Crystal  Space group  Theory  Result  experimental value
Ba2CeCu2Se5  C2/m  r2SCAN+rVV10  mean energy of the filled copper 3d states measured from the valence band edge -2.05 eV; Se 4p electron count per atom (filled states) 4.9; mean energy of the filled selenium 4p states measured from the valence band edge -2.65 eV  -
Ba2ZnSn3  Pmm2  r2SCAN meta-GGA  mean Bader atomic volume of barium 30.8 Å³; mean Bader atomic volume of zinc 25.4 Å³; mean Bader atomic volume of tin 38.1 Å³  -
Ba7Sc6Al2O19  P63/mmc  r2SCAN meta-GGA  energy above hull (E_hull) 0.0 meV atom⁻¹; atomization energy per atom 6.37 eV/atom; volumetric mass density 5.13 g/cm3  -
Sn3Te2S2  C2/m  r2SCAN+rVV10  stiffness matrix element C44 9.3 GPa; stiffness matrix element C55 17.2 GPa; stiffness matrix element C66 21.7 GPa; stiffness matrix element C15 4.7 GPa; stiffness matrix element C25 0.3 GPa; stiffness matrix element C35 17.4 GPa  -
LaIrPt  Imma  r2SCAN meta-GGA  density of states at the Fermi level 0.63 per eV per atom  -
CaNi4In6  I-42m  r2SCAN meta-GGA  calculated band gap 0.00 eV  -
C10H6CuN4NiS4  P42/mmc  r2SCAN+SOC  Cu orbital moment for magnetization along the c axis 0.063 μ_B; Cu orbital moment for magnetization along the a axis 0.020 μ_B  -
PdAsO4  Pnc2  HSE06 hybrid DFT  max abs(m) in Pd atomic spheres 0.57 μ_B  -
La2AgZn3Sn4  P-4m2  r2SCAN meta-GGA  average QTAIM charge of La 1.51 e; average QTAIM charge of Ag -0.48 e; average QTAIM charge of Zn -0.13 e; average QTAIM charge of Sn -0.54 e  -
Mg2HfIn  P4/mmm  r2SCAN meta-GGA  ε″ (interband, 3 eV) 12; ε″ (interband, 5 eV) 10  -
SnAsSe3  P63mc  r2SCAN+rVV10  hyperbolic bandwidth 0.00 eV; ⟨ε_2^inter⟩ (800–2500 nm) 11  -
CoNi  Pmmn  r2SCAN meta-GGA  μ_0M_s 1.42 T; DOS spin polarization at E_F -71 %  CoNi (Fm-3m): saturation moment per atom = 1.2 μB (extrapolated to 0 K and infinite field, magnetic induction)